First-principles data

crystal  system  theory  remark  result
pristine Pd(111)  O atom (in O2; bonded to O, and to Pd of the surface) of reacted O3 (split into O2 (on Pd) and O (on Pd)), adsorbate coverage of 0.95 per nm²  r²SCAN+rVV10  other products may be lower  bond length O-O 1.35 Å; bond length O-Pd (to the surface) 2.00 Å; height above the adsorbate-free surface's top heavy atom 1.9 Å
amorphous hydrogenated silicon carbonitride (a-SiCN:H) containing 21 at.% hydrogen (Si$_{46}$N$_{32}$C$_{26}$H$_{28}$ model)  reaction Si-H + HBr → Si-Br + H2 of one molecule with one Si-H bond, at one 1.5 Å bond picked as typical, with the attacked Si bonded to H at 1.50, C at 1.78, C at 1.82 and C at 1.97 Å, and the leaving H to 1 Si, in the product  r²SCAN+rVV10  the glass is a bond-switching model  distance from the attacked Si to the molecule's Br 2.31 Å
H_i in low-density a-InGaZnO$_{4}$ (ρ = 5.24 g/cm³)  independent structural model 5 with 168 atoms  HSE06 (relaxed in HSE06) + transition-state theory with r²SCAN prefactors  a learned potential made the glass; the activation energy is too high, to judge by measurements  log10 of the defect's diffusivity in cm²/s (charge +1, at 100 °C) -14.7; log10 of the defect's diffusivity in cm²/s (charge +1, at 200 °C) -12.0; log10 of the defect's diffusivity in cm²/s (charge +1, at 300 °C) -10.3; log10 of the defect's diffusivity in cm²/s (charge +1, at 400 °C) -9.1
TiN(001)–amorphous HfO$_{2}$–TiN(001) junction  N atom (bonded to 3 Hf at 2.03 to 2.15 Å and 1 Ti at 2.14 Å; 0.1 Å from the defect's centre; 2.1 Å into the amorphous HfO2 from the electrode's outer plane) at an O vacancy (2.2 Å into the amorphous HfO2 from the electrode's outer plane) in a stack  r²SCAN  one small model of the interface; the stack has a lower, rebuilt form; includes a wider rearrangement of the stack; atoms move off their sites  Bader charge of N (ground state) -1.76 e; gain of electrons on the atom with a core hole (in the bands within about 1 eV of the Fermi level) 0.00
sapphire (alumina)  point defect C$_{\mathrm{O}}$, net spin moment: 0 μB for charge +6, 1 μB for charge +5, metastable defect configuration for charge +5  HSE  it has rearranged away from the named sites; one charge is never the lowest (negative U); the same atoms are lower as another defect; an unsure charge correction; such values missed their lab check  emission width at 0 K (electron capture at charge +6) 0.72 eV
the reaction Mo(Cp)* + H* → Mo* + CpH* on Mo/N-terminated β-Mo2N(001)  -  harmonic transition-state theory on RPBE//rev-vdW-DF2  only an estimate, as no saddle converged  log10 of the backward rate constant in s⁻¹ (300 °C, per site at unit coverages) 7.3
amorphous gallium-zinc oxide (2:1 Ga:Zn)  O atom (bonded to 1 Ga and 2 Zn; 3.71 Å from the defect) at interstitial H (charge -1; as a hydroxyl; nearest metals Ga at 2.4 Å, Zn at 2.7 Å, Ga at 2.8 Å, Ga at 3.0 Å and Ga at 3.0 Å)  LAK on r²SCAN geometries  such values missed their lab check; a learned potential made the glass; metals trap two of the electrons  quadrupole coupling C_Q of ¹⁷O 3.60 MHz
transition state of the gas-phase ligand exchange Rh(acac)(cod) + SiH2I2 → Rh(cod)I + SiH2IOC(CH3)(CHC(CH3)(O))  singlet path; acac: acetylacetonate, cod: 1,5-cyclooctadiene  ωB97X-D3(BJ)  -  Si-O distance (forming bond) 1.85 Å; Si-O Mayer bond order (forming bond) 0.60
restructured model of amorphous Si$_{3}$N$_{4}$ containing NH$_{2}$ and NH  one impact of a neutral 50 eV Ar atom, off-normal angle 55°, line of incidence missing H at 2.4 Å below the top by 1.34 Å and N at 3.0 Å below the top by 1.36 Å, substrate at 0 K, z measured downward from the highest host atom, z < 0 above  r²SCAN molecular dynamics  one trajectory, not a mean; a learned potential made the glass  gain in potential energy (at 0.8 fs) -0.02 eV; gain in potential energy (at 5 fs) 0.02 eV; gain in potential energy (at 9.2 fs) 0.20 eV; gain in potential energy (at 13.4 fs) 0.77 eV; gain in potential energy (at 17.6 fs) 2.48 eV; gain in potential energy (at 22 fs) 5.89 eV
6-layer stack of BN in Ab Ca Ab Bc Ab Bc stacking  anion positions in capital letters, lowest atomic plane first  HSE06 on r²SCAN+rVV10 geometries  not checked against measurements  valence band maximum relative to the vacuum above (at 0.95 of the way from Γ to K) -6.437 eV; share of the valence band maximum on layer 1 from the bottom 16 %; share of the valence band maximum on layer 2 from the bottom 76 %; share of the valence band maximum on layer 3 from the bottom 8 %; share of the valence band maximum on layer 4 from the bottom 0.00 %; share of the valence band maximum on layer 5 from the bottom 0.00 %
(101) surface of α-cristobalite SiO$_{2}$ with 4.9 NH$_{2}$ groups per nm²  band of the Hf-N stretch of N bonded to two C and Hf (mixed with the rock of CH3 bonded to C; rock of CH3 bonded to N; the higher in wavenumber of 2 such; 2 modes per cell) at the reacting site after the step N-H* + Hf(NEtMe)4 → N-Hf(NEtMe)3* + HNEtMe, 1.6 nm² supercell  rev-vdW-DF2  not checked against measurements; one of several forms of this termination; the product may have lower forms  infrared intensity (per cell, field normal to the surface) 5.6 km/mol
hydroxylated monoclinic ZrO2(001), with 7.5 bridging OH per nm²  reaction O-H* + ZnEt2 → O-ZnEt* + C2H6 (first ligand exchange), 1.07 nm² cell  HSE06-D3(BJ)//r²SCAN+rVV10  -  computed gap of the thin slab with its surface states (before the step) 5.52 eV; highest occupied level of the slab (before the step, relative to vacuum) -7.86 eV; lowest unoccupied level of the slab (before the step, relative to vacuum) -2.34 eV; computed gap of the thin slab with its surface states (at the transition state) 3.86 eV; computed gap of the thin slab with its surface states (after the step, with any gaseous product gone) 4.03 eV; highest occupied level of the slab (after the step, with any gaseous product gone, relative to vacuum) -6.49 eV